Simulation summary

Hole-type charge carriers in Mg(BF4)2 (space group C2/m) was studied in r²SCAN with spin–orbit coupling (remark: The holes are so heavy that they may hop rather than move in bands, which the calculation assumes), where its Seebeck coefficient at 300 K and a carrier concentration of 1e+18 cm⁻³ equals 796 μV K⁻¹, its Seebeck coefficient at 300 K and a carrier concentration of 1e+19 cm⁻³ equals 598 μV K⁻¹, its Seebeck coefficient at 300 K and a carrier concentration of 1e+20 cm⁻³ equals 400 μV K⁻¹ and its Seebeck coefficient at 300 K and a carrier concentration of 1e+21 cm⁻³ equals 200 μV K⁻¹.
Within r²SCAN, Ca2AlRhO5 (space group Cmc21) (remark: signs depend on the cell's orientation) is found to have a d15 of 12.1 pC/N, a d24 of 1.4 pC/N, a d31 of -0.3 pC/N, a d32 of -5.2 pC/N and a d33 of 17.8 pC/N.
Ba(AsF6)2 (space group P1) was studied in r²SCAN+rVV10 and r²SCAN (remark: signs depend on the cell's orientation), where its piezoelectric stress constant (e31) equals 0.02 C/m2, its piezoelectric stress constant (e32) equals -0.01 C/m2, its piezoelectric stress constant (e33) equals 0.03 C/m2, its piezoelectric stress constant (e34) equals 0.00 C/m2, its piezoelectric stress constant (e35) equals -0.03 C/m2 and its piezoelectric stress constant (e36) equals 0.00 C/m2.
SrMnGe (space group P4/nmm) was studied in r²SCAN+rVV10, where its mean vibrational wavenumber of the Sr sublattice equals 114 cm⁻¹, its mean vibrational wavenumber of the Mn sublattice equals 161 cm⁻¹ and its mean vibrational wavenumber of the Ge sublattice equals 145 cm⁻¹.
In2S (space group P31m) was studied in HSE06 with spin–orbit coupling, where its thermoelectric power of the undoped crystal at 300 K with density-of-states scattering equals 22 μV K⁻¹, its thermoelectric power of the undoped crystal at 600 K with density-of-states scattering equals 27 μV K⁻¹ and its thermoelectric power of the undoped crystal at 900 K with density-of-states scattering equals 28 μV K⁻¹.
Within r²SCAN, SrLaInO4 (space group Pca21) (remark: signs depend on the cell's orientation) is found to have a piezoelectric stress constant (e15) of -0.10 C/m2, a piezoelectric stress constant (e24) of 0.01 C/m2, a piezoelectric stress constant (e31) of -0.52 C/m2, a piezoelectric stress constant (e32) of -0.07 C/m2 and a piezoelectric stress constant (e33) of -0.12 C/m2.
Hole-type charge carriers in Ga2SeS2 (space group Imm2) was studied in r²SCAN with spin–orbit coupling (remark: The undoped crystal's own electrons and holes change the coefficient by 10 μV/K or more up to 10¹⁸ per cm³ at 900 K, and the second set's often at heavier doping and lower temperature too. Those values hang on the gap, and on giving electrons and holes the same relaxation time. r2SCAN usually makes a gap too narrow. HSE06 gives these bands a gap of 1.66 eV), where its Seebeck coefficient at 900 K and a carrier concentration of 1e+18 cm⁻³ equals 686 μV K⁻¹, its Seebeck coefficient at 900 K and a carrier concentration of 1e+19 cm⁻³ equals 504 μV K⁻¹, its Seebeck coefficient at 900 K and a carrier concentration of 1e+20 cm⁻³ equals 308 μV K⁻¹ and its Seebeck coefficient at 900 K and a carrier concentration of 1e+21 cm⁻³ equals 125 μV K⁻¹.
CuAu-ordered InGaP2 (space group P-4m2) (at 600 K) was studied in r²SCAN, where its phonon thermal conductivity (κph) equals 23 W m-1 K-1, its monoisotopic lattice thermal conductivity equals 23 W m-1 K-1, its κ_lat (grain size 100 nm) equals 9.3 W m-1 K-1, its lattice thermal diffusivity equals 13 mm²/s, its CV equals 1.76 MJ/(m³ K) and its heat-capacity-weighted anharmonic phonon linewidth as a percentage of frequency equals 0.82.
Zr5Ir3 (space group P63/mcm) was studied in r²SCAN, where its room-temperature resistivity equals 120.0 μΩ-cm.
Within r²SCAN+rVV10, Ba2Ca2BiSbO (space group I4mm) (evaluated at temperature T = 300 K) is found to have a median mean free path of heat carriers of 37 nm, a median speed of heat-carrying phonons of 2.0 km s⁻¹ and a median relaxation time of heat-carrying phonons of 15 ps.
Within r²SCAN, Mg2ZnP2 (space group P3m1) is found to have a one-dimensional r.m.s. amplitude of vibration of magnesium atoms at 298 K of 0.109 Å, a one-dimensional r.m.s. amplitude of vibration of zinc atoms at 298 K of 0.107 Å and a one-dimensional r.m.s. amplitude of vibration of phosphorus atoms at 298 K of 0.089 Å.
Within r²SCAN with spin–orbit coupling, conduction-band electrons in Ba3Sr3As4P2 (space group P-62m) (remark: The undoped crystal's own electrons and holes change the coefficient by 10 μV/K or more up to 10¹⁸ per cm³ at 600 K and up to 10¹⁹ at 900 K, and the second set's often at heavier doping and lower temperature too. Those values hang on the gap, and on giving electrons and holes the same relaxation time. r2SCAN usually makes a gap too narrow. HSE06 gives these bands a gap of 0.87 eV) is found to have a Seebeck coefficient at 900 K and a carrier concentration of 1e+18 cm⁻³ of -308 μV K⁻¹, a Seebeck coefficient at 900 K and a carrier concentration of 1e+19 cm⁻³ of -369 μV K⁻¹, a Seebeck coefficient at 900 K and a carrier concentration of 1e+20 cm⁻³ of -218 μV K⁻¹ and a Seebeck coefficient at 900 K and a carrier concentration of 1e+21 cm⁻³ of -99 μV K⁻¹.
Zr11VO24 (space group P1) was studied in r²SCAN+U and HSE06, where its highest infrared-active longitudinal optical mode frequency equals 825 cm⁻¹.
Within PBEsol with spin–orbit coupling, HfTi3N4 (space group Cmmm) is found to have a total e–ph coupling constant of 0.70, a partial λ of the lowest three phonon branches relative to λ_tot of 16 %, a Tc of 9.1 K, a superconducting Tc from anisotropic theory of 9.5 K, a superconducting transition temperature from the McMillan formula of 10 K and an Allen–Dynes Tc of 10 K.
ZnFeIrO6 (space group P-31c) was studied in r²SCAN+U, where its Zn c-axis RMS displacement at 298 K equals 0.092 Å, its rms displacement of Zn perpendicular to c at 298 K equals 0.093 Å, its Fe c-axis RMS displacement at 298 K equals 0.082 Å, its rms displacement of Fe perpendicular to c at 298 K equals 0.073 Å, its Ir c-axis RMS displacement at 298 K equals 0.072 Å and its rms displacement of Ir perpendicular to c at 298 K equals 0.065 Å.
Hole-type charge carriers in SrAl2S4 (space group Fddd) was studied in r²SCAN with spin–orbit coupling, where its Seebeck coefficient at 600 K and a carrier concentration of 1e+18 cm⁻³ equals 691 μV K⁻¹, its Seebeck coefficient at 600 K and a carrier concentration of 1e+19 cm⁻³ equals 493 μV K⁻¹, its Seebeck coefficient at 600 K and a carrier concentration of 1e+20 cm⁻³ equals 296 μV K⁻¹ and its Seebeck coefficient at 600 K and a carrier concentration of 1e+21 cm⁻³ equals 106 μV K⁻¹.
Mg2SnGeN4 (space group Pmn21) was studied in r²SCAN, where its largest longitudinal component of the piezoelectric stress tensor in any direction equals 1.28 C/m2, its maximum longitudinal piezoelectric strain constant equals 7.0 pC/N, its maximum piezoelectric strain constant in shear equals 9.5 pC/N, its magnitude of the hydrostatic piezoelectric strain constant equals 0.7 pC/N, its longitudinal piezoelectric g constant maximised over direction equals 69.5 mV m/N and its max. thickness-mode k² equals 6.7 %.
Within HSE06 with spin–orbit coupling, TaPtAl (space group F-43m) is found to have a 600 K conductivity-to-relaxation-time ratio (undoped) of 0.00030 ×10¹⁸ per Ω m s and a 900 K conductivity-to-relaxation-time ratio (undoped) of 0.018 ×10¹⁸ per Ω m s.
Ba2Nd2Cu2Ti2O11 (space group P4/mmm) was studied in r²SCAN and HSE06 (remark: has imaginary modes), where its high-frequency dielectric constant equals 4.98, its refractive index equals 2.23, its birefringence magnitude equals 0.121, its reflectance R (hν < Eg) equals 0.145, its αel equals 32.9 Å³ per formula unit and its highest infrared-active longitudinal optical mode frequency equals 765 cm⁻¹.
Cu2MnSnSe2S2 (space group C2) (at 300 K) was studied in r²SCAN, where its frequency at 50% cumulative lattice thermal conductivity for 100 nm grains equals 41 cm⁻¹ and its frequency at 90% cumulative lattice thermal conductivity for 100 nm grains equals 82 cm⁻¹.
Ca2SnSe3 (space group P-3m1) was studied in r²SCAN+rVV10, where its maximum phonon frequency equals 258 cm⁻¹, its maximum longitudinal phonon frequency at the Gamma point equals 258 cm⁻¹, its mean phonon frequency equals 131 cm⁻¹, its Debye temperature θD from the average phonon frequency equals 251 K, its largest frequency gap in the phonon band structure equals 0 cm⁻¹ and its zero-point energy (ZPE) equals 24.3 meV per atom.
Within r²SCAN, ScNbPt2Sn2 (space group Pmn21) is found to have a C11 of 237 GPa, a C12 of 88.4 GPa, a C13 of 108 GPa, a C22 of 234 GPa, a C23 of 106 GPa and a C33 of 218 GPa.
Ag2InAlO4 (space group P-3m1) (evaluated at temperature T = 600 K) was studied in r²SCAN, where its frequency at 50% cumulative lattice thermal conductivity equals 95 cm⁻¹ and its frequency at 90% cumulative lattice thermal conductivity equals 242 cm⁻¹.
Within r²SCAN+rVV10, CrP2Se6 (space group R3) is found to have a vibrational free energy at 50 K of 34 meV per atom, a vibrational free energy at 100 K of 29 meV per atom, a vibrational free energy at 200 K of 9 meV per atom, a vibrational free energy at 298 K of -22 meV per atom, a vibrational free energy at 600 K of -159 meV per atom and a vibrational free energy at 1000 K of -399 meV per atom.